Computed values

r²SCAN+rVV10 predicts that R-3m Sb2Te2Se(0001) on F-43m GaSb(111)A has a work of separation (WoS) of 0.48 J/m2, a minimum atom–atom distance between film and substrate of 2.88 Å and a dipole-induced potential shift at the interface of 0.26 eV.

r²SCAN+rVV10 predicts that a HfRu(111) (Pm-3m)/MgB7(001) (Imma) junction (remark: this method failed a lab check: work of separation) has a work of separation (WoS) of 4.07 J/m2.

r²SCAN+rVV10 gives a B2O3(01-11) (P3_121)/BaAgP(10-10) (P6_3/mmc) junction a work of separation (WoS) of 0.28 J/m2, a minimum atom–atom distance between film and substrate of 2.80 Å and a dipole-induced potential shift at the interface of -0.28 eV.

r²SCAN+rVV10 gives Fm-3m Ac(100) on P63/mmc CuScO2(11-20) (remark: this method failed a lab check: work of separation) a work of separation (WoS) of 3.10 J/m2.

r²SCAN+rVV10 gives an YB2(11-20) (P6/mmm)/Se(10-10) (P3_121) junction (remark: this method failed a lab check: work of separation) a work of separation (WoS) of 2.64 J/m2.

r²SCAN+rVV10 gives an Ag2O3(010) (Fdd2)/XeIF7(001) (I4/m) junction a work of separation (WoS) of 0.16 J/m2, a minimum atom–atom distance between film and substrate of 2.41 Å and a dipole-induced potential shift at the interface of 0.34 eV.

r²SCAN+rVV10 gives a Ni3C(01-12) (R-3c)/Cr2AlC(0001) (P6_3/mmc) junction a work of separation (WoS) of 4.62 J/m2, a minimum atom–atom distance between film and substrate of 2.31 Å and a contact potential difference V_CPD of 0.12 eV.

r²SCAN+rVV10 predicts that a HfO2(100) (P4_2/nmc)/MgH2(110) (P4_2/mnm) junction has a work of separation (WoS) of 1.32 J/m2, a minimum atom–atom distance between film and substrate of 1.91 Å and a dipole-induced potential shift at the interface of -1.18 eV.

r²SCAN+rVV10 gives an Ag(100) (Fm-3m)/CaSb2O6(10-12) (P-31m) junction (remark: this method failed a lab check: work of separation) a work of separation (WoS) of 0.97 J/m2.

r²SCAN+rVV10 gives a Zn2PN3(100) (Cmc2_1)/HfO2(100) (P4_2/nmc) junction a work of separation (WoS) of 1.30 J/m2, a minimum atom–atom distance between film and substrate of 1.94 Å and a dipole-induced potential shift at the interface of 0.63 eV.

r²SCAN+rVV10 gives a WS2(0001) (P6_3/mmc)/CdSe(10-10) (P6_3mc) junction a work of separation (WoS) of 0.26 J/m2, a minimum atom–atom distance between film and substrate of 3.28 Å and a dipole-induced potential shift at the interface of -0.25 eV.

Experiment gives In on C (graphite) a work of adhesion of 0.105 J/m² (liquid metal, contact angle). r²SCAN+rVV10 predicts that In(101) on C(110) (diamond structure) (remark: this method failed its lab check) has an interfacial cleavage energy of 2.54 J/m2, a work of adhesion Wad (at most 2γ_metal) of 1.03 J/m2 and a contact angle θ of 0 deg.